First-principles data

Q: What does DFT-r2SCAN give for OS5Zn6 (Pm)?
A: The E_f is -1.04 eV atom⁻¹.

Q: What does DFT-HSE06 give for AlV3 (P4/mmm) (under biaxial strain of -2.4% in the (100) plane)?
A: The calculated band gap is 0.00 eV.
When unstrained AlV3 (phase not stated) is measured, the band gap is 0 eV (a metal, no gap).

Q: What does GFN1-xTB (tight binding) give for ordered Sn0.5Ge0.25Si0.25 (Pmm2)?
A: The V/N is 27.6 Å^3/atom.

Task: estimate the r2SCAN+D3(BJ)-ATM result for ordered Cs0.5Rb0.5LiHgTe2 (Cmm2).
Answer: ⟨ε_∞⟩ 5.033 and long-wavelength refractive index n_∞ averaged over polarisation directions 2.243